Simulation summary

IrAsTe (P2_1/c), (001) surface plane, 15.5 Å film / TM / E_vac − E_VBM 4.90 eV
Pb2CdSe3 (P-3m1), (10-10) surface, 10.9 Å film / HSE12 / E_vac − E_VBM 5.39 eV
Rb2ZrCl4Br2 (C2/m), (010) surface, 10.9 Å film / optPBE-vdW / E_vac − E_VBM 7.09 eV
Ag2SnTe3 (Fdd2), (010) surface, 13.5 Å film / r2SCAN / E_vac − E_VBM 5.17 eV
Li2NaSb (Fm-3m), (110) surface plane, 21.5 Å film / HSE06 / E_vac − E_VBM 4.00 eV
ordered Sr0.5Ca0.5O (P4/mmm), (110) surface plane, 22.3 Å film / PBEsol / E_vac − E_VBM 3.67 eV
InPO4 (I-4), (100) surface, 5.2 Å film / HSE06 / E_vac − E_VBM 9.36 eV
Ag2TeS2Se (Cmc21), (010) surface, 12.6 Å film / HISS / E_vac − E_VBM 6.54 eV
SnHf3S8 (P2/m), 2D sheet, 2 layers / HISS / E_vac − E_VBM 7.58 eV
ScBr3 (scandium(III) bromide) (R-3), 2D sheet, 4 layers / r²SCAN+SOC / E_vac − E_VBM 7.39 eV
Ge3N4, (0001) film, about 8 Å thick, with As for the outermost N / PBEsol / E_vac − E_VBM 5.58 eV
GaBiO3 (Pmc2_1), (010) surface plane, 11.8 Å film / r²SCAN+rVV10 / E_vac − E_VBM 5.48 eV
KRbS (Pnma), (010) surface plane, 9.9 Å film / LDA / E_vac − E_VBM 2.94 eV
InLiK2As2 (Cmce), (110) surface plane, 9.9 Å film / PBEsol+D3(BJ) / E_vac − E_VBM 3.22 eV
SnPb4Se4Te (Cm), (010) surface plane, 4.3 Å film / PBEsol / E_vac − E_VBM 4.66 eV
Pb2O3 (dilead trioxide) (P2_1/c), (001) surface plane, 10.8 Å film / PBEsol / E_vac − E_VBM 5.65 eV
MnS2, sheet / HSE06 / E_vac − E_VBM 6.08 eV
AcHO2 (P2_1), (100) surface plane, 8.5 Å film / rMGGAC / E_vac − E_VBM 4.61 eV
BiSr2I, (11-20) surface slab, about 10 Å thick (on the ordered crystal's own axes), with Sb for the outermost Bi / HSE06 / E_vac − E_VBM 3.95 eV
Cs2PbF2Cl2 (I4/mmm), (100) surface, 7.3 Å film / N12-SX / E_vac − E_VBM 5.69 eV
Y2MgF8 (C2/m), (001) surface plane, 8.6 Å film / PBEsol / E_vac − E_VBM 8.02 eV
Ag2KRbTe2 (P-3m1), (11-20) surface plane, 7.1 Å film / HSE06 / E_vac − E_VBM 4.94 eV
MgBeZnTe3 (P3m1), (11-20) surface, 6.4 Å film / HISS+SOC / E_vac − E_VBM 6.05 eV
Pt3S2Se2Te2 (Cm), (010) surface plane, 3.8 Å film / r2SCAN / E_vac − E_VBM 5.35 eV